Computed values

Formula & System & Method & Shortest O–Al bond length between adsorbate and surface [Å] & Shortest C–Cu bond length between adsorbate and surface [Å] & Adsorbate Al–C bond length [Å] & Largest C-C bond length inside the adsorbate [Å] & Longest Al–O bond in the adsorbed species [Å] & Longest C–O bond in the adsorbed species [Å] \\
\hline
Al(C2H5)2(acac) adsorbed on Al/Cu-terminated θ-CuAl2(101) & acac: acetylacetonate & rev-vdW-DF2 & 1.84 & 2.07 & 1.98 & 1.54 & 1.93 & 1.50 \\